Computed values

* Ga$_{2}$Al$_{2}$N$_{2}$AsSb (space group Pmm2, no. 25): r²SCAN energy of formation -0.35 eV/atom
* ordered In$_{0.25}$Ga$_{0.75}$Sb (space group R3m, no. 160): LDA energy of formation -0.12 eV/atom
* Nb3Mo2Pd (space group P4/mmm): HSE06 (remark: doubtful: it includes the strain energy of another functional's geometry) energy of formation -0.18 eV/atom
* AlCo$_{3}$Hf$_{2}$ (space group Cmmm, no. 65): GGA-PBEsol energy of formation -0.44 eV/atom